GGA-PBEsol predicts that isolated Zn_ad on pseudomorphic Zn_2ML/Cu(100) (remark: not checked against measurements; the adatom is metastable, as it's lower once it enters or rearranges the surface; it may sink or react before it hops; the adatom is partly embedded, or the surface buckles under it; probably depends on the cell's size; the added element's arrangement is assumed) has an adatom migration barrier for hopping in the most favourable direction of 0.174 eV and a hopping diffusion barrier E_hop along the next-easiest direction after the easiest of 0.291 eV.